DFT results

HISS predicts that a C dangling bond (backed by three Si) near the interface of SiO2 on the polar faces of 4H-SiC (0.8 Å into the 4H-SiC from interface 2, the C face, (000-1), of 4H-SiC against SiO2, total charge -1, reaction: C-H + H in a bond of the channel → bare C + H2) (remark: one path at one site in one model; the same calculation in HSE06 missed its lab check) has an energy of the initial state relative to the neutral dangling bond alone, H2 in the gas and an electron at the conduction edge of 4H-SiC of -0.94 eV, an energy of the transition state relative to the neutral dangling bond alone, H2 in the gas and an electron at the conduction edge of 4H-SiC of 0.28 eV and an energy of the final state relative to the neutral dangling bond alone, H2 in the gas and an electron at the conduction edge of 4H-SiC of -0.80 eV.